First-principles data

H2(ads) → 2 H(ads) on the Ru(0001) surface with a preadsorbed Me-amd coverage of 3.1 nm⁻², 1.59 nm² cell, Me-amd: N,N'-dimethylacetamidinate by r2SCAN+rVV10//rev-vdW-DF2 (remark: the same calculation in rev-vdW-DF2 missed its lab check on clean surfaces' barriers; no saddle was found on the path; the clean surface's cell may differ in width) -> gas-referenced peak energy of the proposed pathway relative to that on the bare surface 0.21 eV